{"formula": "Ta2NbSe4S2", "sg": "#156", "xc": "r²SCAN+rVV10", "Ta spin moment magnitude (with SOC) [μ_B]": 0.35, "Nb spin moment magnitude (with SOC) [μ_B]": 0.42, "net spin magnetic moment including spin–orbit interaction [μB per formula unit]": 2.15}
{"formula": "KPdPuSe3", "sg": "Cmcm", "xc": "r²SCAN+rVV10", "Pd spin moment magnitude (with SOC) [μ_B]": 0.27, "Pu spin moment magnitude (with SOC) [μ_B]": 4.09}
{"formula": "NiPdIrO6", "sg": "#163", "xc": "r²SCAN+U", "Ni spin moment magnitude (with SOC) [μ_B]": 1.63, "Ir spin moment magnitude (with SOC) [μ_B]": 0.91, "O spin moment magnitude (with SOC) [μ_B]": 0.17, "net spin magnetic moment including spin–orbit interaction [μB per formula unit]": 0.80}
{"formula": "Li4Np3S8", "sg": "#166", "xc": "r2SCAN", "Np spin moment magnitude (with SOC) [μ_B]": 2.75}
{"formula": "PbBiMnO6", "sg": "#163", "xc": "r2SCAN", "Mn spin moment magnitude (with SOC) [μ_B]": 2.43}
{"formula": "NpO2(IO3)", "sg": "#33", "xc": "r2SCAN", "Np spin moment magnitude (with SOC) [μ_B]": 1.47, "net spin magnetic moment including spin–orbit interaction [μB per formula unit]": 1.88}
{"formula": "TlMnAlF6", "sg": "#74", "xc": "r²SCAN+U", "Mn spin moment magnitude (with SOC) [μ_B]": 4.24}
{"formula": "MnPdPtGa", "sg": "#119", "xc": "r2SCAN", "Mn spin moment magnitude (with SOC) [μ_B]": 4.04}
{"formula": "Fr2VI6", "sg": "#166", "xc": "r²SCAN+U+rVV10", "V spin moment magnitude (with SOC) [μ_B]": 1.98, "net spin magnetic moment including spin–orbit interaction [μB per formula unit]": 1.95}
{"formula": "Cu2NiGeTe4", "sg": "#121", "xc": "r²SCAN+rVV10", "Ni spin moment magnitude (with SOC) [μ_B]": 0.62}
{"formula": "Eu(OH)At", "sg": "#62", "xc": "r2SCAN", "Eu spin moment magnitude (with SOC) [μ_B]": 6.71, "net spin magnetic moment including spin–orbit interaction [μB per formula unit]": 6.98}
{"formula": "TlNp2Br8", "sg": "#2", "xc": "r²SCAN+U", "Np spin moment magnitude (with SOC) [μ_B]": 3.29, "net spin magnetic moment including spin–orbit interaction [μB per formula unit]": 6.76}
{"formula": "YbSiF7", "sg": "#4", "xc": "r2SCAN", "Yb spin moment magnitude (with SOC) [μ_B]": 0.89, "net spin magnetic moment including spin–orbit interaction [μB per formula unit]": 0.91}
{"formula": "Tl2Cu2PuS4", "sg": "#12", "xc": "r2SCAN", "Pu spin moment magnitude (with SOC) [μ_B]": 3.90}
{"formula": "K2AcUS4", "sg": "#10", "xc": "r²SCAN+rVV10", "U spin moment magnitude (with SOC) [μ_B]": 2.46, "net spin magnetic moment including spin–orbit interaction [μB per formula unit]": 2.89}
{"formula": "Zr6VTe2", "sg": "#189", "xc": "r2SCAN", "V spin moment magnitude (with SOC) [μ_B]": 1.45}